Computed values

- Cu₂MnGeSe₄ [I4̄2m]: PBEsol density of states within about 0.2 eV of the Fermi level 0.194 states/eV per atom, spin polarisation near the Fermi level 8.46 %, shear modulus (Hill average) 22.11 GPa, Young's modulus (Hill average) 59.74 GPa, elastic constant C11 85.01 GPa, elastic constant C12 61.81 GPa
- GaAlBP₃ [Cm], constrained to the GaAlBAs₃ lattice: HSE03 theoretical band gap 1.6 eV
- Ag₂Cu₂AlInGa₂Se₄Te₄ [C2], (100) in-plane biaxial strain of -1%: PBEsol energy relative to the unstrained cell 1.621 meV/atom, mean in-plane stress, positive in tension -0.945 GPa
- NbCo₂ [P6₃/mmc], (0001) in-plane biaxial strain of -1.6%: rVV10 density of states within about 0.4 eV of the Fermi level 1.485 states/eV per atom, largest spin moment on one atom 0.000 μB
- FeSe2I [C2/m]: PBEsol density 6.306 g/cm³, mean distance to the nearest neighbour 2.484 Å, lattice constant a 6.270 Å, lattice constant b 3.651 Å, lattice constant c 8.195 Å, β of the conventional cell 106.9 °
- MoNi₂ [P6/mmm]: HSE06 (remark: doubtful: it includes the strain energy of another functional's geometry) energy of formation 0.1 eV/atom
- CoNi₇ [Fm3̄m]: r2SCAN reflectance at 589 nm 67.92 %, refractive index at 589 nm 2.528, extinction coefficient at 589 nm 4.368, refractive index at 193 nm 1.501, extinction coefficient at 193 nm 2.179
- Ni₂CuAl₅ [Imm2], constrained to the Ni₂AgAl₅ lattice: r2SCAN mean distance to the nearest neighbour 2.617 Å, mean distance from the Cu site to its 12 nearest neighbours 2.725 Å
- ScAgHfS₄ [Imma], uniaxially strained by -2% along [010]: PET-OMAD-S (machine-learned potential) energy relative to the unstrained cell 1.605 meV/atom, uniaxial stress, positive in tension -1.234 GPa
- ScMnPd2 [P4/mmm]: MS1 volume 16 Å³/atom
- Rh₅Co [P3̄m1]: r2SCAN net moment 0.4 μB/atom
- MnPt₁₄Sn [P4/mmm]: HSE06 theoretical band gap 0.0 eV
- Hf₃NbO₈ [Cmmm]: PBEsol+DMFT largest lasting moment of a d shell in the paramagnet 0.933 μB, largest instantaneous moment of a d shell 1.480 μB
- Hf₂Ir₂Zn [P4/mbm]: PBEsol density of states within about 0.2 eV of the Fermi level 0.709 states/eV per atom
- chalcopyrite CdGeAs₂ [I4̄2d], under 0.5 GPa: r2SCAN change in volume -0.784 %
- MnFe₃Ni₈ [Fmmm], +1.5% [001]/[010] shear strain: r2SCAN net moment 1.5 μB/atom
- CSe2 [Pbcn]: HSE12s theoretical band gap 3.0 eV
- CdHgSi₂P₄ [I4̄]: PET-OMat-S (machine-learned potential) energy of formation -0.1 eV/atom
- Cr₄Al [I4/m]: PET-OMat-S (machine-learned potential) bulk modulus 190 GPa
- Cd7BeS6Se2 [P3m1], +2% biaxial strain in the (11-20) plane, other dimensions held: PBEsol mean electron mass 0.11 m_e
- Ag₂CuNTe₄ [I4̄]: OFR2 density of states within about 0.4 eV of the Fermi level 0.481 states/eV per atom
- SnZnSeTe [P6₃mc]: r2SCAN+rVV10 energy of formation -0.4 eV/atom
- YMn₂B₂ [I4/mmm]: MACE-MPA-0 (machine-learned potential) shear modulus (Hill average) 78.63 GPa, Young's modulus (Hill average) 186.4 GPa, elastic constant C11 212.4 GPa, elastic constant C12 86.35 GPa, elastic constant C13 46.57 GPa, elastic constant C33 138.7 GPa
- LaCuGe [P63/mmc]: PBEsol energy of formation -0.7 eV/atom
- Co₃AlNi₄ [P2/m]: PET-OMat-S (machine-learned potential) (remark: without LO-TO splitting) top optical phonon 350 cm-1
- C₁₄H₁₀Br₂ [P2₁/c], under 1 GPa: r2SCAN mean electron mass 2.70 m_e
- Hf₂SnO [Fdd2]: r2SCAN+SOC density of states within about 0.2 eV of the Fermi level 0.239 states/eV per atom
- V3Nb3Ge2Si [P-62m], no spin: OFR2 density of states within about 0.4 eV of the Fermi level 1.023 states/eV per atom
- HfSn7B4N4 [Cm]: HSE06 density of states within about 0.4 eV of the Fermi level 0.186 states/eV per atom
- Zr2Nb4TaMoGe4 [I4mm]: AM05 density of states within about 0.4 eV of the Fermi level 0.555 states/eV per atom
- LaGdNi₄Ga₂ [P6̄m2]: TM net moment 0.9 μB/atom
- Na₃LiGa₄C₄ [P6̄m2]: SCAN+rVV10 volume 14 Å³/atom